Task: estimate the r2SCAN meta-GGA result for CoMn2 (I4/mmm, no. 139).
Answer: energy of formation -0.23 eV/atom